First-principles data

| Compound | Symmetry | Method | G_VRH [GPa] | Young's modulus E in the Hill approximation [GPa] | Poisson's ratio from the Hill-averaged bulk and shear moduli | Polycrystalline P-wave velocity [km s⁻¹] | Isotropic aggregate VS [km s⁻¹] | Debye temperature derived from elastic moduli [K] |
|---|---|---|---|---|---|---|---|---|
| orthorhombic ScHfTi5Nb | Amm2, orthorhombic | MACE-MPA-0 (machine-learned potential) | 24.40 | 68.34 | 0.401 | 4.860 | 1.980 | 252.2 |